scandium molybdenum boride (ScMoB2) in Amm2, neutral Mo vacancy defect, 28-atom cell | HSE12+SOC | DOS within ~0.4 eV of EF: 0.298 states/eV per atom
lanthanum iridium boride (La2Ir5B4) in Fmmm, neutral Ir vacancy defect (site 1 of 3), 33-atom cell | r²SCAN | DOS within ~0.4 eV of EF: 0.253 states/eV per atom
Ta2Ru3IrAl2 in P4mm, neutral Ta vacancy (8-fold site), 32-atom cell | GGA-PBEsol | DOS within ~0.4 eV of EF: 0.472 states/eV per atom
MnAl (manganese aluminum) in Pm-3m, Fe dopant on a Mn site, 1 in 16 | HSE | DOS within ~0.4 eV of EF: 0.302 states/eV per atom | spin polarization near the Fermi level: -51.55 % | net μ_spin per cell: 58.03 Bohr magnetons | largest on-site spin moment: 4.004 Bohr magnetons
CGe3Si8 in Cm | TM | DOS within ~0.4 eV of EF: 0.077 states/eV per atom
B2 NiAl in Pm-3m, Zn substituting for Al, 12.5% Zn | TPSS | DOS within ~0.4 eV of EF: 0.475 states/eV per atom
HfN2SeTi in C2/m | r2SCAN-L | DOS within ~0.4 eV of EF: 0.086 states/eV per atom
Y8SiTe3Se3 in R-3m, neutral Si interstitial, 30-atom cell | GGA-PBEsol | DOS within ~0.4 eV of EF: 0.422 states/eV per atom
Nb4Al3 intermetallic in Cmmm, Zn dopant on an Al site, 1 in 12 | r2SCAN+SOC | DOS within ~0.4 eV of EF: 0.727 states/eV per atom
post-perovskite calcium ruthenium trioxide, Pt dopant on a Ru site, 1 in 6 | GGA-PBEsol | DOS within ~0.4 eV of EF: 0.618 states/eV per atom
V2Ir3Pt3 intermetallic in P-6m2, neutral Pt on the vanadium site (site 2 of 2), 24-atom cell | GGA-PBEsol | DOS within ~0.4 eV of EF: 0.930 states/eV per atom
Se6TaTe2W3 in Pmm2, Bi dopant on a Se site (site 1 of 3), 8.33% Bi | r2SCAN+D3(BJ) | DOS within ~0.4 eV of EF: 0.410 states/eV per atom
Fe2Co4NiPd3 intermetallic in P1 | r²SCAN | DOS within ~0.4 eV of EF: 0.830 states/eV per atom | spin polarization near the Fermi level: -69.73 % | largest on-site spin moment: 2.982 Bohr magnetons
γ-VH2 in Fm-3m | r²SCAN | DOS within ~0.4 eV of EF: 0.492 states/eV per atom
NbMoW2 intermetallic in Imm2 | r²SCAN | DOS within ~0.4 eV of EF: 0.420 states/eV per atom | NbMo3–NbW3 mixing energy (Immm endmembers as reference): 12.32 meV atom⁻¹
Nb2VMo5 intermetallic in I4/mmm, Ta dopant on a Nb site, 12.5% Ta | r2SCAN+D3(BJ)-ATM | DOS within ~0.4 eV of EF: 0.595 states/eV per atom
ZrVNi4Ga2 in P4/mmm | WC | DOS within ~0.4 eV of EF: 0.761 states/eV per atom
hafnium zirconium carbide (Hf2Zr2C) in C2/m | BEEF-vdW | DOS within ~0.4 eV of EF: 0.806 states/eV per atom
tantalum vanadium carbide (Ta4V3C7) in R-3m, P dopant on a C site (site 4 of 4), 4.76% P | rev-vdW-DF2 | DOS within ~0.4 eV of EF: 0.468 states/eV per atom
Ba4ZnAl intermetallic in P4/mmm, neutral Ba self-interstitial, 24-atom cell | optB86b-vdW | DOS within ~0.4 eV of EF: 1.075 states/eV per atom
Ga6Ge5La3Si in R3 | BEEF-vdW | DOS within ~0.4 eV of EF: 0.361 states/eV per atom
titanium gallium arsenide (Ti10Ga3As3) in P-62m, neutral Ga on the Ti site (next to 3 As, 3 Ga and 2 Ti), 48-atom cell | HSE | DOS within ~0.4 eV of EF: 0.457 states/eV per atom
CrFeCo4Al2 in R-3m | GGA-PBEsol (remark: doubtful) | DOS within ~0.4 eV of EF: 0.691 states/eV per atom | spin polarization near the Fermi level: 62.53 %
CN2VW2 in P-6m2 | TASK | DOS within ~0.4 eV of EF: 0.348 states/eV per atom
zirconium iridium phosphide (ZrIrP) in P31m, Ru dopant on an Ir site, 1 in 9 | HSE | DOS within ~0.4 eV of EF: 0.338 states/eV per atom
zirconium molybdenum ruthenium silicide (Zr3MoRu2Si3) in Cm, neutral Si on the Ru site, 27-atom cell | HISS | DOS within ~0.4 eV of EF: 0.244 states/eV per atom
B2GeLa3Rh9 in P-3m1, neutral La vacancy defect (site 2 of 2), 30-atom cell | HSE12s | DOS within ~0.4 eV of EF: 0.496 states/eV per atom
Y2MnPt3Si4 in P-4m2, neutral Pt vacancy (4-fold site), 30-atom cell | WC | DOS within ~0.4 eV of EF: 0.496 states/eV per atom | spin polarization near the Fermi level: -6.57 % | net μ_spin per cell: 7.994 Bohr magnetons | largest on-site spin moment: 2.694 Bohr magnetons
gold zinc indium antimonide (Au7ZnIn2Sb2) in Fmmm | vdW-DF2 | DOS within ~0.4 eV of EF: 0.369 states/eV per atom
L21 AlCo2Mn | rVV10 | DOS within ~0.4 eV of EF: 0.649 states/eV per atom | spin polarization near the Fermi level: 74.51 % | largest on-site spin moment: 2.513 Bohr magnetons
Cu3Au-type MnPt3, Co dopant on a Mn site, 11.1% Co | HSE | DOS within ~0.4 eV of EF: 0.500 states/eV per atom | spin polarization near the Fermi level: 6.32 % | net μ_spin per cell: 44.19 Bohr magnetons | largest on-site spin moment: 4.355 Bohr magnetons
TiRu6Al5 in C2/m, In substituting for Al (site 1 of 3), 1 in 15 | GGA-PBEsol | DOS within ~0.4 eV of EF: 0.756 states/eV per atom